{"formula": "Ca₃In₄O₉", "sg": "R32, No. 155", "xc": "DFT (r2SCAN)", "formation energy per atom [eV atom⁻¹]": -2.30}
{"formula": "Nb₆GaGe", "sg": "Pm3̄, No. 200", "xc": "DFT-PBEsol", "formation energy per atom [eV atom⁻¹]": -0.28}
{"formula": "Pt₃NiS₈", "sg": "R3̄m, No. 166", "xc": "rev-vdW-DF2", "formation energy per atom [eV atom⁻¹]": -0.43}
{"formula": "Ag2Te3", "sg": "R-3m", "xc": "r²SCAN+D3(BJ)", "formation energy per atom [eV atom⁻¹]": 0.01}
{"formula": "URhSi₅", "sg": "P4/mmm, No. 123", "xc": "PET-OMat-S (machine-learned potential)", "formation energy per atom [eV atom⁻¹]": -0.28}
{"formula": "Ag₂CdGeS₃Te", "sg": "Cm, No. 8", "xc": "DFT-PBEsol", "formation energy per atom [eV atom⁻¹]": -0.27}
{"formula": "Ru2As3P", "sg": "Pm", "xc": "DFT-PBEsol", "formation energy per atom [eV atom⁻¹]": -0.47}
{"formula": "CrV₂MoN₄", "sg": "P3̄m1, No. 164", "case": "P-3m1 order with 9% unlike pairs", "xc": "SevenNet-l3i5 (machine-learned potential)", "formation energy per atom [eV atom⁻¹]": -0.76}
{"formula": "LaIn₂BiSe₄", "sg": "P2/m, No. 10", "xc": "LAK", "formation energy per atom [eV atom⁻¹]": -1.00}
{"formula": "TiZrCN", "sg": "P4mm", "xc": "DFT (r2SCAN)", "formation energy per atom [eV atom⁻¹]": -1.49}
{"formula": "YbAu₂", "sg": "Fd3̄m, No. 227", "xc": "PET-OMat-S (machine-learned potential)", "formation energy per atom [eV atom⁻¹]": -0.57}
{"formula": "Sc2SSe2", "sg": "R3m", "xc": "HSE06+D3(BJ)", "formation energy per atom [eV atom⁻¹]": -2.03}